Calculations on hexagonal intermetallic BaCd₂ (space group P6/mmm) with HSE06 (remark: doubtful: it relaxed to a cell whose proportions differ from the given one's by over 8%) yield a cell volume per atom of 34.5 Å^3/atom.